Calculated properties

Calculations on Li7CuFe2O10 (space group P-1) with r2SCAN+U yield a maximum magnetic moment on an individual atom of 2.55 μB, a magnetic polarization J of 0.00 T and a FM stabilisation energy against the most favourable competing order of -17 meV per magnetic atom.

With r2SCAN, we obtain for Nb3MoCo8Al4 (space group No. 221) a maximum magnetic moment on an individual atom of 1.26 μB, a magnetic polarization J of 0.51 T, an abs((N_↑ − N_↓)/(N_↑ + N_↓)) at EF of 93 % and a FM stabilisation energy against the most favourable competing order of 145 meV per magnetic atom.